crystal  space group  method  remark  energy of mixing from Mg2Cd3Se5 and Mg2Cd3S5 in the Cm structure [meV/atom]
Mg₂Cd₃Se₃S₂  Cm  HSE06  doubtful: it includes the strain energy of another functional's geometry  5.926